{"compound": "HfZrMoSe₆", "space_group": "P312, No. 149", "method": "PET-OMat-S (machine-learned potential)", "remark": "doubtful: it includes the strain energy of another functional's geometry", "formation energy [eV per atom]": -0.98}
{"compound": "Zr₄SiN₅", "space_group": "R3̄m, No. 166", "method": "DFT-PBEsol", "formation energy [eV per atom]": -1.50}
{"compound": "V₄Mo₃Mn", "space_group": "P4/mmm, No. 123", "method": "LAK", "remark": "doubtful: it includes the strain energy of another functional's geometry", "formation energy [eV per atom]": 0.00}
{"compound": "In₂SiO", "space_group": "I4̄2d, No. 122", "method": "DFT (LDA)", "density of states within about 0.2 eV of the Fermi level [states/eV per atom]": 0.107}
{"compound": "GeSe₂", "space_group": "I4̄2d, No. 122", "system": "+0.8% biaxial strain in the (001) plane", "method": "rVV10", "remark": "doubtful: it relaxed to a cell whose proportions differ from the given one's by over 8%", "hole mass (harmonic mean over directions) [m_e]": 0.338, "energy relative to the unstrained cell [meV/atom]": 0.110, "mean in-plane stress, positive in tension [GPa]": 0.090}
{"compound": "orthorhombic SiSe₂", "space_group": "Ibam, No. 72", "system": "-1.5% biaxial strain in the (001) plane", "method": "HSE06@PBE", "calculated smallest direct gap [eV]": 2.818}
{"compound": "BaZrN₂", "space_group": "R3̄m, No. 166", "method": "SevenNet-0 (machine-learned potential)", "elastic constant C44 [GPa]": 61.55, "Poisson's ratio (Hill average)": 0.271, "longitudinal speed of sound in a polycrystal [km/s]": 5.941, "transverse speed of sound in a polycrystal [km/s]": 3.332, "elastic Debye temperature [K]": 435.7}
{"compound": "Sc₃MnPd₄", "space_group": "P4/mmm, No. 123", "method": "DFT-PBEsol", "density [g/cm³]": 7.681, "mean distance to the nearest neighbour [Å]": 2.738, "lattice constant a [Å]": 3.370, "lattice constant c [Å]": 11.72, "mean distance from the Sc site to its first shell of neighbours [Å]": 2.934}
{"compound": "Y₂FePt₃Si₄", "space_group": "P4̄m2, No. 115", "method": "DFT (LDA)", "remark": "doubtful: it includes the strain energy of another functional's geometry", "formation energy [eV per atom]": -1.07}
{"compound": "ZrNbCAs", "space_group": "P3m1, No. 156", "method": "DFT-r2SCAN", "calculated band gap [eV]": 0.00}
{"compound": "CrIrTe", "space_group": "Cmcm, No. 63", "system": "at 4 GPa", "method": "LDA (VWN)", "calculated band gap [eV]": 0.00}
{"compound": "Ba₃PbS₄", "space_group": "P4/mmm, No. 123", "method": "DD-PBE0", "calculated smallest direct gap [eV]": 2.269}
{"compound": "ordered Sr₀.₅Ca₀.₅Pt₃Ga₂", "space_group": "P6/mmm, No. 191", "method": "HISS", "remark": "doubtful", "density of states within about 0.4 eV of the Fermi level [states/eV per atom]": 0.172}
{"compound": "ScFeBC", "space_group": "P4/nmm", "method": "DFT-PBEsol", "density [g/cm³]": 4.862, "mean distance to the nearest neighbour [Å]": 1.824, "lattice constant a [Å]": 3.308, "lattice constant c [Å]": 7.716, "mean distance from the Sc site to its 5 nearest neighbours [Å]": 2.316}
{"compound": "ZnSiPSb", "space_group": "Cc, No. 9", "system": "on the lattice of ZnSiPAs", "method": "DFT-PBEsol", "bulk modulus [GPa]": 118}
{"compound": "CsNaGeF₆", "space_group": "P312, No. 149", "method": "DFT-r2SCAN", "formation energy [eV per atom]": -2.96}
{"compound": "C7H6P2", "space_group": "P21", "method": "rVV10", "remark": "doubtful: the cell isn't fully relaxed", "calculated smallest direct gap [eV]": 2.182}
{"compound": "Rh10SiGe5", "space_group": "Pm", "method": "r²SCAN+SOC", "density of states within about 0.4 eV of the Fermi level [states/eV per atom]": 0.495}
{"compound": "weberite-type Gd₃NbO₇", "space_group": "C222₁, No. 20", "system": "at 15 GPa", "method": "TM", "largest spin moment on one atom [μB]": 6.740}
{"compound": "BaMgLa2O5", "space_group": "Immm", "method": "MACE-MPA-0 (machine-learned potential)", "bulk modulus [GPa]": 111}
{"compound": "MgNi₂Si₃", "space_group": "I4/mmm, No. 139", "method": "PET-OMat-S (machine-learned potential)", "volume [Å³ per atom]": 14.3}
{"compound": "Y₃GaSe₂", "space_group": "Immm, No. 71", "method": "vdW-DF-C09", "remark": "doubtful: it includes the strain energy of another functional's geometry", "formation energy [eV per atom]": -1.57}
{"compound": "C20Cl14N4", "space_group": "P-1", "system": "at 3 GPa", "method": "TPSSh", "calculated band gap [eV]": 1.92}
{"compound": "Sr₄CaCu", "space_group": "P4/mmm, No. 123", "method": "r²SCAN+D3(BJ)", "remark": "doubtful", "density of states within about 0.2 eV of the Fermi level [states/eV per atom]": 1.045}